Task: estimate the r2SCAN+rVV10 result for orthorhombic Al2Ru3Ti(0 1 0) (#65) (12.7 Å film).
Answer: N(E) within ~0.2 eV of E_F 0.750 states/eV per atom

Q: What does AM05 give for hexagonal BaCuSi(11-20) (#187) (10.3 Å film)?
A: The N(E) within ~0.2 eV of E_F is 0.750 states/eV per atom.